Computed values

formula & space group & system & method & remark & result \\
\hline
(1 0 0) cubic MgHf3N4 surface & Pm-3m, No. 221 & - & RPBE & on the MgHfN2 side of (100), next to Hf and N & E_a(H2(g) dissociative adsorption, RPBE) 0.55 eV; E_TS for H2 dissociation in RPBE 0.55 eV; RPBE energy of H2 fragments coadsorbed on neighboring sites 0.20 eV \\
Ga38As33 & P31m & (10-10) surface & RPBE & on the Ga6As5 side of (10−10), nearest to As and Ga & E_a(H2(g) dissociative adsorption, RPBE) 0.37 eV; E_TS for H2 dissociation in RPBE 0.37 eV \\